PBE+U run on Gd2Ga2Ge5 (space group C2/m) finished: maximum atom-resolved spin moment = 6.930 μ_B